Calculated properties

We ran r2SCAN on non-polar orthorhombic HfO₂ (space group Pbcn) doped with 6.25 cat.% Ti (zero stress, one Hf₃₀Ti₂O₆₄ special quasirandom structure (SQS)) (remark: not checked against measurements) and found that its pseudocubic short-axis length is 4.885 angstrom, its middle pseudocubic lattice parameter is 5.199 angstrom and its largest pseudocubic lattice parameter is 5.725 angstrom.
We ran r2SCAN+rVV10 on Ba:Hf₀.₅Zr₀.₅O₂ in the antipolar Pbca phase, 6.25 cation% Ba, with compensating V_O on 3.12% of O sites (zero stress, one Hf₁₅Zr₁₅Ba₂O₆₂ special quasirandom structure (SQS)) (remark: not checked against measurements) and found that its pseudocubic short-axis length is 5.008 angstrom, its middle pseudocubic lattice parameter is 5.129 angstrom and its largest pseudocubic lattice parameter is 5.287 angstrom.
When polar orthorhombic (Pca21) ZrO2 with Ge on 6.25% of the cation sites (clamped to the polar phase's (111) plane at +2% biaxial strain, in its own lowest orientation, one quasi-random Zr30Ge2O64 cell) is calculated with PBEsol (remark: not checked against measurements; the best-oriented polar phase is strongly distorted), the pseudocubic short-axis length is 5.064 angstrom, the middle pseudocubic lattice parameter is 5.076 angstrom and the largest pseudocubic lattice parameter is 5.329 angstrom.
We ran LDA on tetragonal (P42/nmc) ZrO2 with Ca on 3.12% of the cation sites and compensating vacancies on 1.56% of the O sites (stress-free, one quasi-random Zr31CaO63 cell) (remark: not checked against measurements) and found that its pseudocubic short-axis length is 5.039 angstrom, its middle pseudocubic lattice parameter is 5.039 angstrom and its largest pseudocubic lattice parameter is 5.104 angstrom.
We ran r2SCAN on monoclinic P21/c Hf₀.₅Zr₀.₅O₂ with 9.38% cation-site Mn doping and 4.69% of O sites vacant for charge compensation (zero stress, one Zr₁₅Hf₁₄Mn₃O₆₁ special quasirandom structure (SQS)) (remark: not checked against measurements) and found that its pseudocubic short-axis length is 5.152 angstrom, its middle pseudocubic lattice parameter is 5.162 angstrom and its largest pseudocubic lattice parameter is 5.316 angstrom.
When monoclinic (P21/c) ZrO2 with C on 3.12% of the cation sites (stress-free, one quasi-random Zr31CO64 cell) is calculated with HSE06 (remark: not checked against measurements), the pseudocubic short-axis length is 5.165 angstrom, the middle pseudocubic lattice parameter is 5.185 angstrom and the largest pseudocubic lattice parameter is 5.329 angstrom.
We ran r2SCAN+rVV10 on Hf₀.₅Zr₀.₅O₂:Ga,Nb (12.5 and 12.5 cat%, respectively) in the monoclinic P21/c phase (zero stress, one Hf₁₂Zr₁₂Ga₄Nb₄O₆₄ special quasirandom structure (SQS)) (remark: not checked against measurements) and found that its pseudocubic short-axis length is 5.068 angstrom, its middle pseudocubic lattice parameter is 5.103 angstrom and its largest pseudocubic lattice parameter is 5.305 angstrom.
When monoclinic (P21/c) Hf0.5Zr0.5O2 (clamped to the polar phase's (111) plane at +3% biaxial strain, in its own lowest orientation, one quasi-random Hf16Zr16O64 cell) is calculated with PBEsol (remark: not checked against measurements), the pseudocubic short-axis length is 4.967 angstrom, the middle pseudocubic lattice parameter is 5.134 angstrom and the largest pseudocubic lattice parameter is 5.339 angstrom.